At the r2SCAN level, Ti5Ta5Mo2 (space group C2/m) shows a bulk modulus of 168 GPa.
At the r2SCAN level, ordered Mg0.5Zn0.5Au (space group I-4m2, #119) shows a states at the Fermi level per eV per atom of its element (Au 5d) of 0.037 and a states at the Fermi level per eV per atom of its element (Zn 3d) of 0.004.
According to r²SCAN+rVV10, LaBiSb (space group Cmce, #64) has a quadrupole coupling size (Bi) of 932 MHz, a highest NQR line (Bi) of 155 MHz, a field gradient Vzz (Sb) of 40.5 ×10²¹ V/m², a field gradient's asymmetry (Sb) of 0.01, a quadrupole coupling size (Sb) of 532 MHz and a highest NQR line (Sb) of 160 MHz.
At the r2SCAN level, ZrCoZn2 (space group Cmcm) shows a resistivity times mean free path along worst axis of 20.0 ×10⁻¹⁶ Ω m².
According to r2SCAN, Ni12GeSb3 (space group P4/mmm, #123) has a formation energy of -0.1 eV/atom.
According to r2SCAN, Ti3NbN4 (space group Pm-3m, #221) has a plasma frequency of 8.30 eV, a rms Fermi velocity of 7.75 ×10⁵ m/s and a resistivity times mean free path of 5.65 ×10⁻¹⁶ Ω m².
According to r2SCAN, Sc4CuC2Sb (space group P-6m2, #187) has an electrons per atom (filled shells, Sc 3d) of 1.8, an electrons per atom (filled shells, Cu 3d) of 9.7, a band centre from the Fermi level (filled shells, Cu 3d) of -3.12 eV, an electrons per atom (filled shells, C 2p) of 3.5, a band centre from the Fermi level (filled shells, C 2p) of -2.17 eV and an electrons per atom (filled shells, Sb 5s) of 1.7.
According to r²SCAN+rVV10 shifted to the HSE06 gap, CsYMgCl6 (space group P312, #149) has a refractive index at long wavelengths of 1.61, an electronic permittivity of 2.61, a refractive index at 589 nm of 1.63, a birefringence at long wavelengths of 0.006, a birefringence at 589 nm of 0.007 and a Abbe number of 45.
According to r²SCAN+rVV10, C10H10N2O2 (space group P21/c, #14) has a field gradient Vzz (O) of 14.8 ×10²¹ V/m², a field gradient's asymmetry (O) of 0.66, a quadrupole coupling size (O) of 9.17 MHz, a highest NQR line (O) of 2.57 MHz, a field gradient Vzz (N) of -9.23 ×10²¹ V/m² and a field gradient's asymmetry (N) of 0.44.
At the r²SCAN+U level, EuNpO4 (space group C2/c, #15) shows an other spins edge below the valence band top of 1.13 eV and an other spins edge above the conduction band bottom of 1.97 eV.
According to r2SCAN, Hf2CuB2 (space group Cmmm) has a quadrupole coupling size (Cu) of 18.9 MHz, a highest NQR line (Cu) of 9.50 MHz, a field gradient Vzz (B) of 0.47 ×10²¹ V/m², a field gradient's asymmetry (B) of 0.02, a quadrupole coupling size (B) of 0.461 MHz and a highest NQR line (B) of 0.230 MHz.
According to r²SCAN shifted to the HSE06 gap, Na3PdSc3O8 (space group R-3m) has an onset of direct absorption at 1 per μm of 3.91 eV, a calculated onset above band gap of 0.53 eV, an onset of direct absorption at 10 per μm of 4.35 eV, a direct absorption at 589 nm of 0.00 per μm and an efficiency of an ideal solar cell 0.5 μm thick by direct absorption of 0.3 %.
At the r2SCAN level, Ti3CrCo2 (space group Cmmm, #65) shows an elastic constant (C11) of 231 GPa, an elastic constant (C12) of 82.9 GPa, an elastic constant (C13) of 86.4 GPa, an elastic constant (C22) of 218 GPa, an elastic constant (C23) of 75.5 GPa and an elastic constant (C33) of 262 GPa.
According to r2SCAN, MnRhIrPt (space group Pmmm, #47) has an elastic constant (C44) of 152 GPa, an elastic constant (C55) of 171 GPa and an elastic constant (C66) of 183 GPa.
According to r²SCAN+rVV10, SrYAgTe3 (space group Cmcm, #63) has a field gradient Vzz (Ag) of 2.13 ×10²¹ V/m², a field gradient's asymmetry (Ag) of 0.33, a field gradient Vzz (Sr) of -2.23 ×10²¹ V/m², a field gradient's asymmetry (Sr) of 0.24, a quadrupole coupling size (Sr) of 16.5 MHz and a highest NQR line (Sr) of 2.73 MHz.
According to r2SCAN, TaNbMn2 (space group P4/mmm) has a states at the Fermi level per eV per atom of its element (Ta 5d) of 0.14, a states at the Fermi level per eV per atom of its element (Nb 4d) of 0.16 and a states at the Fermi level per eV per atom of its element (Mn 3d) of 0.24.
At the r2SCAN level, CrIrAl5 (space group P4/mmm, #123) shows a nearest neighbours (Ir–Al) of 2.50 Å, a nearest neighbours (Al–Al) of 2.73 Å and a nearest neighbours (Cr–Al) of 2.77 Å.
At the r2SCAN level, YFeNiGe2 (space group I-4m2) shows an electrons per atom (filled shells, Y 4d) of 2.1, a band centre from the Fermi level (filled shells, Y 4d) of -2.71 eV, an electrons per atom (filled shells, Fe 3d) of 6.8, a band centre from the Fermi level (filled shells, Fe 3d) of -2.35 eV, an electrons per atom (filled shells, Ni 3d) of 8.9 and a band centre from the Fermi level (filled shells, Ni 3d) of -2.00 eV.
According to r²SCAN+U, Li2Ti2(PO4)3 (space group Pbcn, #60) has a site moments (Ti) of 0.38 μB.
According to r2SCAN, Y2Ni3AlSi4 (space group P-4m2) has a bulk modulus of 138 GPa.
According to r²SCAN shifted to the HSE06 gap, Y(SeO3)F (space group P21/c, #14) has a refractive index at long wavelengths of 1.84, an electronic permittivity of 3.39, a refractive index at 589 nm of 1.87, a birefringence at long wavelengths of 0.155, a birefringence at 589 nm of 0.164 and a Abbe number of 44.
According to r2SCAN, Y4Ni2Zn5 (space group P2/m, #10) has a mean Bader basin volume (Y) of 16.5 Å³, a mean Bader basin volume (Ni) of 19.3 Å³ and a mean Bader basin volume (Zn) of 23.0 Å³.
At the r2SCAN level, CePdTl (space group P-62m, #189) shows a plasma frequency of 2.34 eV, a rms Fermi velocity of 2.44 ×10⁵ m/s, a resistivity times mean free path of 24.7 ×10⁻¹⁶ Ω m², a lowest plasma frequency of 2.08 eV, a highest plasma frequency of 2.80 eV and a resistivity times mean free path along best axis of 17.0 ×10⁻¹⁶ Ω m².
According to r²SCAN+U, Co2MnFe3(PO4)6 (space group R3, #146) has an electron density of states mass of 9.5 m_e, an effective density of conduction states at 300 K of 7.3e+20 per cm³, a distance to the next conduction band of its spin of 0.05 eV, a distance to the conduction bottom of the other spin of 1.21 eV, a hole mass of 6.8 m_e and a hole density of states mass of 5.2 m_e.